Calculated properties

Crystal & Space group & Case & Functional & Remark & Result & observed \\
\hline
triclinic Mg2Ge2PAs3 & P1 & - & PBEsol & - & cell volume per atom 23.9 Å³/atom & - \\
rhombohedral Hf5Ti2C3N4 & R3m & - & r²SCAN & - & DOS within ~0.4 eV of EF 0.266 states/eV per atom & - \\
rhombohedral Rh(0001) & R-3m & film thickness 6.5 Å & rMS-RPBEl & - & work function Φ 4.88 eV & Rh (Fm-3m): work function = 4.98 eV (thermionic) \\
orthorhombic Sc5Ge3 & Fmmm & zirconium incorporated on the scandium sublattice (14-fold site), on 1 of 20 sublattice sites & r²SCAN & - & length of lattice vector a 10.21 Å; unit-cell parameter b 10.20 Å; c-axis length 12.43 Å; average distance from the dopant site to its 14 nearest neighbors 3.091 Å; change in cell volume per atom 0.011 % & - \\
alpha-Na2UO4 & - & magnesium incorporated on the sodium sublattice, on 1 of 8 sublattice sites & PBEsol & - & total spin moment per cell 1 μB; largest atomic spin magnetic moment 0.199 μB & - \\
chalcopyrite-type ZnGeP2 & - & tin incorporated on the germanium sublattice, on 1 of 16 sublattice sites & SevenNet-0+D3(BJ) (machine-learned potential) & - & ΔE_sub 0.16 eV & - \\
triclinic K2MoO3S & P-1 & fluorine incorporated on the sulfur sublattice, on 1 of 4 sublattice sites & PBEsol & doubtful: it relaxed to a cell whose proportions differ from the given one's by over 8% & ΔE_sub -1.38 eV & - \\
triclinic Li2Sn2Se3 & P-1 & magnesium incorporated on the lithium sublattice, on 1 of 10 sublattice sites & PET-OMat-S (machine-learned potential) & - & ΔE_sub 0.35 eV & - \\
tetragonal Ru2Al3 & I4/mmm & silver incorporated on the ruthenium sublattice, on 1 of 10 sublattice sites & HSE06 & - & DOS within ~0.4 eV of EF 0.163 states/eV per atom & - \\
rhombohedral Pt2NiSi4(11-20) & R-3m & film thickness 9.4 Å & HISS & - & calculated energy band gap 0.00 eV & - \\
tetragonal Sc5CN4 & I4/m & - & HSE06 & doubtful: it includes the strain energy of another functional's geometry & formation energy from the elements -1.67 eV/atom & - \\
tetragonal BaCa4Zn & P4/mmm & neutral interstitial boron atom, calculated in a cell of 24 atoms & HSE06 & - & DOS within ~0.4 eV of EF 0.877 states/eV per atom & - \\
monoclinic Co2Ni2Si3Ge5 & Cm & neutral missing silicon atom (site 3 of 3), calculated in a cell of 36 atoms & BEEF-vdW & - & DOS within ~0.4 eV of EF 0.349 states/eV per atom & - \\
Y2SnTe4 & C2/m & (001) surface, 6.8 Å film & r²SCAN+D3(BJ)-ATM & - & calculated energy band gap 0.00 eV & - \\
orthorhombic MnFe4Ni & Amm2 & - & MEAM (force field) & - & cell volume per atom 11.8 Å³/atom & - \\
Fe5Rh3 & Im-3m & - & LDA & - & total magnetic moment per atom 2.13 μB/atom & - \\